Crystal & Symmetry & System & Method & Result & lab value \\
\hline
titanium tungsten rhenium silicide (Ti$_{3}$W$_{2}$ReSi$_{12}$) & P6$_{4}$22 & - & r²SCAN & K$_{0}$ 196 GPa & - \\
barium oxide (Ba$_{5}$O$_{4}$) & Immm & spin-orbit: if heavy & isotropic Eliashberg theory in r2SCAN & isotropic Migdal–Eliashberg critical temperature 0.2 K & - \\
aluminium sulphide & R$\bar{3}$c & - & r²SCAN & D$_{calc}$ 2.90 g cm⁻³; cohesive energy 4.41 eV/atom & density 2.36 g/cm³ (γ); Al2S3 (P61): cohesive energy 4.59 eV per atom (heats of formation) \\
LiCu2PSe4 & I-42m & - & r²SCAN & theoretical E$_{g}$^dir 1.14 eV & - \\
Al$_{2}$TeO$_{6}$ & P4$_{2}$/mnm & - & HSE & magnetic moment per atom 0.00 μB per atom & - \\
Rb$_{4}$Bi$_{4}$O$_{11}$F & P4/mmm & - & r2SCAN+rVV10 & D$_{calc}$ 7.45 g cm⁻³; cohesive energy 3.71 eV/atom; N(E$_{F}$) 0.07 per eV per atom & - \\
antimony monofluoride & R$\bar{3}$m & - & HSE06 with spin-orbit coupling & bandgap calculated using HSE06 with SOC 0.04 eV; topological gap (HSE06) 0.04 eV & - \\
BaBO$_{3}$ & Pnma & - & r2SCAN, Reuss's bound at 300 K & bulk modulus (Reuss bound) at 300 K calculated with r²SCAN 50.3 GPa & - \\
CsCl-type cesium fluoride & Pm$\bar{3}$m & - & HSE & theoretical band-gap energy 8.01 eV & CsF (NaCl structure, Fm-3m): band gap 9.8 eV \\
Fe-Pd compound FePd$_{3}$ & I4/mmm & - & r²SCAN & magnetic moment per atom 1.04 μB per atom & FePd3 (Cu3Au type, Pm-3m): saturation moment per atom 1 μB (approximate value) \\
magnesium aluminum telluride (MgAl$_{4}$Te$_{7}$) & C2 & - & HSEsol & static relative permittivity 9.1 & - \\
ZnAlAsSe & Pmm2 & - & HSE & theoretical E$_{g}$^dir 1.93 eV; theoretical E$_{g}$^SOC 1.89 eV & - \\
carbon dioxide & R$\bar{3}$m & - & rev-vdW-DF2 & theoretical band-gap energy 6.46 eV & - \\
aluminum titanium nitride (AlTi$_{4}$N$_{5}$) & I4/mmm & - & r²SCAN & magnetic moment per atom 0.00 μB per atom & - \\
lithium gallium silicide (LiGa$_{6}$Si) & Imma & - & r2SCAN's bands fitted to HSE06's (with spin-orbit coupling) & SOC-included HSE06 gap of the input bands 0.85 eV & - \\
cubic scandium(III) oxide & - & - & r²SCAN & E$_{f}$ -3.87 eV/atom & formation enthalpy -1906.7 kJ/mol, or -3.9523 eV/atom (298 K) \\
Ta-Ru compound Ta$_{3}$Ru$_{5}$ & Pbam & - & r²SCAN & shear modulus μ 120 GPa; Young's modulus 315 GPa & - \\
beryllium tin phosphide (BeSnP$_{2}$) & I$\bar{4}$2d & temperature: 300 & r2SCAN+rVV10 & highest principal lattice thermal conductivity (LTC) at 300 K from an r2SCAN phonon BTE calculation 36.58 W/(m·K); directionally averaged lattice thermal conductivity κ$_{l}$ at 300 K for a monoisotopic composition (Peierls–Boltzmann equation, r2SCAN) 41.58 W/(m·K); 4ph scattering rate Γ$_{4ph}$ normalised by the total rate for heat-carrying modes at 300 K (BTE with r2SCAN force constants) 6.6 %; mean free path above which phonons carry half of the heat at 300 K (Boltzmann transport, r²SCAN) 413.8 nm; aa component of the lattice thermal conductivity tensor at 300 K (BTE with r2SCAN force constants) 36.58 W/(m·K); BTE-calculated b-direction phonon thermal conductivity κ$_{ph}$ at 300 K in r2SCAN 36.58 W/(m·K) & - \\
AgAuSb2Te2 & Cc & temperature: 300, bands: hse06, carriers: holes, doping: 19 & perturbation theory (r2SCAN) & ε$_{∞}$ used in AMSET 29.6 & - \\
terbium gallium oxide (Tb$_{4}$Ga$_{2}$O$_{9}$) & P2$_{1}$/c & (011) surface & r²SCAN & γ$_{surf}$ 1.17 J/m² & - \\
gold indium antimonide (Au$_{2}$InSb) & P$\bar{6}$m2 & - & r²SCAN & shear modulus μ 24 GPa; Young's modulus 66 GPa & - \\
MgAl$_{2}$SiP$_{4}$ & Pmn2$_{1}$ & - & HSE & E$_{f}$ -0.61 eV/atom & - \\
MoSiP2S & P3m1 & - & TASK & theoretical band-gap energy 0.59 eV & - \\
sodium lanthanum antimonide (Na$_{6}$LaSb$_{3}$) & R$\bar{3}$m & - & AMSET without the carriers' screening of phonons (r2SCAN's bands fitted to HSE06's, with spin-orbit coupling) & μ$_{n}$ at 900 K from AMSET 6 cm² V⁻¹ s⁻¹; n-type PF_max at 900 K calculated with AMSET 8.1 μW/(cm K²); n-type Seebeck coefficient S (10¹⁹ cm⁻³, 900 K, AMSET) -287 μV K⁻¹; ZT at optimal n-type doping (T = 900 K, assumed κ$_{L}$) 0.56; μ$_{e}$ (AMSET, 900 K, second-best axis) 9 cm² V⁻¹ s⁻¹; Fröhlich scattering rate for electrons in the pristine material at 900 K 391.2 per ps & - \\
Np-Mn compound NpMn$_{2}$ & Fd$\bar{3}$m & - & r2SCAN, from the optical spectrum & plasma frequency ω$_{p}$ of the free electrons 2.87 eV & - \\
lanthanum indium oxide (La$_{3}$In$_{5}$O$_{12}$) & Ia$\bar{3}$d & - & HSE & theoretical band-gap energy 3.71 eV & - \\
Zr-Co-Ga compound Zr$_{2}$CoGa$_{8}$ & P4/mmm & (101) surface, ISPIN = 1 & r²SCAN & γ$_{surf}$ 1.21 J/m² & - \\
Sc-Hf-Os-Ir compound Sc$_{3}$Hf$_{3}$Os$_{4}$Ir$_{2}$ & P$\bar{3}$m1 & - & r²SCAN & K$_{0}$ 211 GPa & - \\
copper zirconium selenide (Cu$_{4}$ZrSe$_{4}$) & P$\bar{4}$3m & - & HSE & E$_{f}$ -0.68 eV/atom & - \\
lanthanum titanium oxide (La$_{2}$Ti$_{3}$O$_{9}$) & P2$_{1}$/m & - & r2SCANh & atomic volume 12.3 Å3/atom & - \\
Li3GeAs3Te7 & R3 & - & r²SCAN & D$_{calc}$ 5.35 g cm⁻³; formation energy with respect to competing phases 42 meV per atom; cohesive energy 2.72 eV/atom & - \\
RbGaP2 & P21 & temperature: 300 & r²SCAN & c-axis κ$_{lat}$ at 300 K from first-principles Boltzmann transport (r²SCAN) 1.30 W/(m·K) & - \\